Formula & Symmetry & Theory & Remark & Result \\
\hline
Bi$_2$S$_3$ (bismuth sulfide) & No. 166 & HSE06 + spin-orbit coupling & - & Seebeck coefficient S$_c$ of the undoped material at room temperature 175 μV/K \\
HgGeSe & P3m1 & HSE06 + spin-orbit coupling & - & Seebeck coefficient along a at zero doping and T = 300 K -440 μV/K; Seebeck coefficient S$_c$ of the undoped material at room temperature 264 μV/K \\
Ga1 N5 Sr6 & No. 193 & HSE06 + spin-orbit coupling & - & intrinsic S at 600 K -897 μV/K \\
Cu2HfSe3 & C2/m & r²SCAN + spin-orbit coupling & The undoped crystal's own electrons and holes change the coefficient by 10 μV/K or more up to 10¹⁸ per cm³ at 600 K and up to 10¹⁹ at 900 K, and the second set's often at heavier doping and lower temperature too. Those values, of which some even have their sign reversed, hang on the gap, and on giving electrons and holes the same relaxation time. r2SCAN usually makes a gap too narrow & intrinsic S at room temperature -55 μV/K \\
As1 Bi1 Se3 & No. 11 & r²SCAN + spin-orbit coupling & The undoped crystal's own electrons and holes change the coefficient by 10 μV/K or more up to 10¹⁸ per cm³ at 300 K, up to 10¹⁹ at 600 K and up to 10²⁰ at 900 K, and the second set's often at heavier doping and lower temperature too. Those values hang on the gap, and on giving electrons and holes the same relaxation time. r2SCAN usually makes a gap too narrow. HSE06 gives these bands a gap of 0.30 eV & Seebeck coefficient along the most conductive principal axis at 600 K without doping 18 μV/K; Seebeck coefficient along the most conductive principal axis at 900 K without doping 39 μV/K \\
BaAg2SiTe3S & Cm & HSE06 + spin-orbit coupling & - & intrinsic S at 600 K -1 μV/K \\
Ta$_2$NiSe$_5$ (tantalum nickel selenide) & No. 63 & r²SCAN + spin-orbit coupling & The undoped crystal's own electrons and holes change the coefficient by 10 μV/K or more up to 10²⁰ per cm³ at 300 K, up to 10²¹ at 600 K and up to 10²¹ at 900 K, and the second set's often at heavier doping and lower temperature too. Those values, of which some even have their sign reversed, hang on the overlap, and on giving electrons and holes the same relaxation time. r2SCAN can close a real gap & Seebeck coefficient along a at zero doping and T = 300 K -6 μV/K \\
B2 Ba1 Se6 & No. 64 & r²SCAN + spin-orbit coupling & - & intrinsic S at 900 K 82 μV/K \\
hexagonal GaTe & P63/mmc & HSE06 + spin-orbit coupling & - & Seebeck coefficient S$_c$ of the undoped material at 900 K 194 μV/K \\
Ba2GeAs2 & P21/c & r²SCAN + spin-orbit coupling & The undoped crystal's own electrons and holes change the coefficient by 10 μV/K or more up to 10¹⁸ per cm³ at 600 K and up to 10¹⁹ at 900 K, and the second set's often at heavier doping and lower temperature too. Those values, of which some even have their sign reversed, hang on the gap, and on giving electrons and holes the same relaxation time. r2SCAN usually makes a gap too narrow. HSE06 gives these bands a gap of 0.91 eV & Seebeck coefficient along the most conductive principal axis at room temperature without doping -833 μV/K; intrinsic Seebeck coefficient along the second most conductive axis at room temperature -411 μV/K \\
Ag1 Hg1 Sb1 Se2 & No. 11 & r²SCAN + spin-orbit coupling & The undoped crystal's own electrons and holes change the coefficient by 10 μV/K or more up to 10¹⁸ per cm³ at 300 K, up to 10¹⁹ at 600 K and up to 10²⁰ at 900 K, and the second set's often at heavier doping and lower temperature too. Those values, of which some even have their sign reversed, hang on the gap, and on giving electrons and holes the same relaxation time. r2SCAN usually makes a gap too narrow. HSE06 gives these bands a gap of 0.33 eV & thermopower S at 600 K (undoped, direction of third-highest electrical conductivity) 120 μV/K; thermopower S at 900 K (undoped, direction of third-highest electrical conductivity) 93 μV/K \\
As1 Ba2 Bi1 Ca2 O1 & No. 107 & r²SCAN + spin-orbit coupling & The undoped crystal's own electrons and holes change the coefficient by 10 μV/K or more up to 10¹⁹ per cm³ at 600 K and up to 10¹⁹ at 900 K, and the second set's often at heavier doping and lower temperature too. Those values hang on the gap, and on giving electrons and holes the same relaxation time. r2SCAN usually makes a gap too narrow. HSE06 gives these bands a gap of 0.39 eV & intrinsic S at room temperature -16 μV/K \\
Ca2 Ga2 S3 Se2 & No. 164 & HSE06 + spin-orbit coupling & - & Seebeck coefficient along a at zero doping and T = 900 K -798 μV/K; Seebeck coefficient S$_c$ of the undoped material at 900 K -965 μV/K \\
2H-molybdenum sulfide selenide & - & HSE06 + spin-orbit coupling & - & Seebeck coefficient along a at zero doping and T = 600 K -132 μV/K; Seebeck coefficient S$_c$ of the undoped material at 900 K -164 μV/K \\
Ge2 La1 Li1 & No. 62 & HSE06 + spin-orbit coupling & - & intrinsic Seebeck coefficient along the b axis at 900 K 4 μV/K \\
Bi1 Ca3 P1 & No. 62 & r²SCAN + spin-orbit coupling & The undoped crystal's own electrons and holes change the coefficient by 10 μV/K or more up to 10¹⁸ per cm³ at 900 K, and the second set's often at heavier doping and lower temperature too. Those values hang on the gap, and on giving electrons and holes the same relaxation time. r2SCAN usually makes a gap too narrow & intrinsic Seebeck coefficient along the b axis at 900 K 188 μV/K \\